Compound, Case, Functional, Remark, "O-vacancy filling reaction energy vs. ½F2 (q_empty = 0, q_filled = +1, E_F at CBM, favorable below zero) [eV]", "O-vacancy filling reaction energy vs. ½F2 (q_empty = +2, q_filled = +1, E_F at CBM, favorable below zero) [eV]"
F_O in a-InGaZnO4, "where the host O had bonds of 1.82 Å to Ga, 2.01 Å to Zn and 2.11 Å to In", HISS, a learned potential made the glass; not checked against measurements; one site in one model, -4.11, -5.07